Simulation summary

gas-phase dissociation Mg(OH)(OMe)⁻ → Mg(OH)⁻ + OCH3
functional: ωB97M-V//ωB97X-D3(BJ)
remark: not checked against measurements
dissociation energy at 0 K: 3.10 eV

gas-phase dissociation TiF(NMe2)⁻ → Ti(NMe2) + F⁻
functional: ωB97M-V//ωB97X-D3(BJ)
remark: not checked against measurements; a ground state's spin is unsure
dissociation energy at 0 K: 3.81 eV

gas-phase dissociation Zn(OiPr)⁻ → Zn + OiPr⁻
functional: ωB97M-V//ωB97X-D3(BJ)
remark: not checked against measurements
dissociation energy at 0 K: 1.20 eV

gas-phase dissociation TaEtCl⁺ (rearranged) → TaCl + C2H5⁺
functional: ωB97M-V//ωB97X-D3(BJ)
remark: not checked against measurements; a ground state's spin is unsure
dissociation energy at 0 K: 4.13 eV

Ni(CO)$_2$⁺ formation via neutral loss of N$_2$ from Ni(CO)$_2$(N$_2$)⁺ in the gas phase
functional: ωB97M-V//ωB97X-D3(BJ)
remark: not checked against measurements; far from the other functionals; the double hybrid and the other functionals disagree
dissociation energy at 0 K: 0.50 eV

the gas-phase dissociation SnO⁺ → Sn⁺ + O
functional: ωB97M-V//ωB97X-D3(BJ)
remark: not checked against measurements; unsure, as CCSD(T) disagrees
dissociation energy at 0 K: 2.84 eV

MoCl$_5$(SH)⁻(g) → MoCl$_5$⁻(g) + SH(g)
functional: ωB97M-V//ωB97X-D3(BJ)
remark: not checked against measurements; far from the other functionals
dissociation energy at 0 K: 0.88 eV

gas-phase fragmentation of the SnH$_2$Br$_2$⁻ anion to H⁻ and neutral SnHBr$_2$
functional: ωB97M-V//ωB97X-D3(BJ)
remark: not checked against measurements
dissociation energy at 0 K: 3.79 eV

FeCl(CO)$_2$⁺ formation via neutral loss of CO from FeCl(CO)$_3$⁺ in the gas phase
functional: ωB97M-V//ωB97X-D3(BJ)
remark: not checked against measurements; far from the other functionals
dissociation energy at 0 K: 0.80 eV

YCl$_2$⁺ formation via neutral loss of SiH$_3$ from Y(SiH$_3$)Cl$_2$⁺ in the gas phase
functional: ωB97M-V//ωB97X-D3(BJ)
remark: not checked against measurements
dissociation energy at 0 K: 0.80 eV

the gas-phase dissociation BMe2I⁻ → BMe2⁻ + I
functional: ωB97M-V//ωB97X-D3(BJ)
remark: not checked against measurements; the ion is at best metastable
dissociation energy at 0 K: 3.58 eV

gas-phase dissociation NiCl2(SMe2)⁺ → NiCl(SMe2)⁺ + Cl
functional: ωB97M-V//ωB97X-D3(BJ)
remark: not checked against measurements; a ground state's spin is unsure; spin-contaminated
dissociation energy at 0 K: 1.67 eV